gas-phase DEA channel CoCl2(NH2) + e⁻ → CoCl2⁻ + NH2 by r2SCAN-D4//ωB97X-D3(BJ) (remark: not checked against measurements) -> thermochemical threshold Eth(0 K) -0.59 eV
the gas-phase ion-pair formation e⁻ + TaCl4(NHMe) → TaCl3(NHMe)⁺ + Cl⁻ + e⁻ by r2SCAN-D4//ωB97X-D3(BJ) (remark: not checked against measurements) -> thermochemical threshold Eth(0 K) 6.82 eV
gas-phase ion-pair formation e⁻ + ScH(OMe)2 → ScH(OMe)⁺ + OCH3⁻ + e⁻ by CCSD(T)//ωB97X-D3(BJ) (remark: not checked against measurements) -> thermochemical threshold Eth(0 K) 9.83 eV
gas-phase ion-pair formation e⁻ + MoCpCl2 → MoCpCl⁺ + Cl⁻ + e⁻ by B2GP-PLYP-D3(BJ)//ωB97X-D3(BJ) (remark: not checked against measurements) -> thermochemical threshold Eth(0 K) 6.87 eV
gas-phase dissociative ionization e⁻ + Ni(EtCp) → Ni⁺ + EtCp + 2 e⁻ by PBE0-D3(BJ)//ωB97X-D3(BJ) (remark: not checked against measurements) -> thermochemical threshold Eth(0 K) 10.39 eV
electron-impact cracking of Mg(OH)2 gas to Mg(OH)⁺ + OH + 2e⁻ by ωB97M-V//ωB97X-D3(BJ) (remark: not checked against measurements) -> thermochemical threshold Eth(0 K) 12.03 eV
production of PF3⁻ plus Mo(PF3)4 by dissociative attachment of a free electron to vapor-phase Mo(PF3)5 by r2SCAN-D4//ωB97X-D3(BJ) (remark: not checked against measurements) -> thermochemical threshold Eth(0 K) 1.88 eV
gas-phase dissociative electron attachment e⁻ + IrCp → Ir + Cp⁻ by ωB97M-V//ωB97X-D3(BJ) (remark: not checked against measurements; includes a large, rough spin-orbit shift) -> thermochemical threshold Eth(0 K) 1.12 eV
gas-phase EI fragmentation pathway MoCl2Br + e⁻ → MoClBr + Cl⁺ + 2e⁻ by r2SCAN-D4//ωB97X-D3(BJ) (remark: not checked against measurements) -> thermochemical threshold Eth(0 K) 17.06 eV
gas-phase dissociative ionization e⁻ + Ir(hfac)(C2H4) → Ir(hfac)⁺ + C2H4 + 2 e⁻, hfac: hexafluoroacetylacetonato by ωB97M-V//ωB97X-D3(BJ) (remark: not checked against measurements) -> thermochemical threshold Eth(0 K) 10.27 eV
gas-phase ion-pair formation e⁻ + HfCl4(SMe2) → HfCl3(SMe2)⁺ + Cl⁻ + e⁻ by PBE0-D3(BJ)//ωB97X-D3(BJ) (remark: not checked against measurements) -> thermochemical threshold Eth(0 K) 7.28 eV
O⁻ formation from gaseous NiOCl by electron-induced ion-pair dissociation, leaving NiCl⁺ by B2GP-PLYP-D3(BJ)//ωB97X-D3(BJ) (remark: not checked against measurements) -> thermochemical threshold Eth(0 K) 10.94 eV
electron-induced ion-pair dissociation of gaseous Si(SiH3)Cl2 into SiH3⁺ and SiCl2⁻ by r2SCAN-D4//ωB97X-D3(BJ) (remark: not checked against measurements) -> thermochemical threshold Eth(0 K) 8.68 eV
gas-phase EI fragmentation pathway RuF2(OH) + e⁻ → RuF(OH) + F⁺ + 2e⁻ by r2SCAN-D4//ωB97X-D3(BJ) (remark: not checked against measurements) -> thermochemical threshold Eth(0 K) 21.37 eV
gas-phase DI channel e⁻ + IrO2H → 2e⁻ + Ir(O)H⁺ + O by B2GP-PLYP-D3(BJ)//ωB97X-D3(BJ) (remark: not checked against measurements) -> thermochemical threshold Eth(0 K) 15.73 eV
the gas-phase dissociative ionization e⁻ + InF2I → InF2⁺ + I + 2 e⁻ by r2SCAN-D4//ωB97X-D3(BJ) (remark: not checked against measurements) -> thermochemical threshold Eth(0 K) 11.63 eV
gas-phase DI channel e⁻ + TiCl4(CO) → 2e⁻ + TiCl3(CO)⁺ + Cl by r2SCAN-D4//ωB97X-D3(BJ) (remark: not checked against measurements) -> thermochemical threshold Eth(0 K) 11.45 eV
gas-phase dissociative ionization e⁻ + HfMe(NMe2) → Hf(NMe2)⁺ + CH3 + 2 e⁻ by PBE0-D3(BJ)//ωB97X-D3(BJ) (remark: not checked against measurements; the spin-orbit correction may lower a closed shell slightly too much) -> thermochemical threshold Eth(0 K) 8.87 eV
gas-phase DEA channel Si(SiH3)F3 + e⁻ → SiF3⁻ + SiH3 by PBE0-D3(BJ)//ωB97X-D3(BJ) (remark: not checked against measurements) -> thermochemical threshold Eth(0 K) 1.14 eV
the gas-phase ion-pair formation e⁻ + SnCl2(thf) → SnCl2⁻ + THF⁺ + e⁻, thf: tetrahydrofuran by r2SCAN-D4//ωB97X-D3(BJ) (remark: not checked against measurements) -> thermochemical threshold Eth(0 K) 8.14 eV
gas-phase dissociative ionization e⁻ + BMeCl → BCl⁺ + CH3 + 2 e⁻ by B2GP-PLYP-D3(BJ)//ωB97X-D3(BJ) (remark: not checked against measurements) -> thermochemical threshold Eth(0 K) 12.56 eV
reaction MoOI2(g) + e⁻ → MoOI(g) + I⁻(g) by ωB97M-V//ωB97X-D3(BJ) (remark: not checked against measurements) -> thermochemical threshold Eth(0 K) 0.10 eV
gas-phase dissociative electron attachment e⁻ + Co(CO)(NO)(OH2) → Co(NO)(OH2)⁻ (as loosely held pieces) + CO by r2SCAN-D4//ωB97X-D3(BJ) (remark: not checked against measurements) -> thermochemical threshold Eth(0 K) 1.53 eV
the gas-phase dissociative ionization e⁻ + GeCp(OH) → Ge(OH) + Cp⁺ + 2 e⁻ by r2SCAN-D4//ωB97X-D3(BJ) (remark: not checked against measurements) -> thermochemical threshold Eth(0 K) 10.95 eV